Calculated properties

compound; symmetry; method; hole mass in the heaviest direction [mₑ]; holes' distance to the next band at their edge [eV]; holes' least distance to the next band, among the states near their edge [eV]; distance from the holes' edge to the other spin's [eV]
BaPbS2; Amm2; r2SCAN+rVV10; 0.98; 0.28; 0.15; 0.00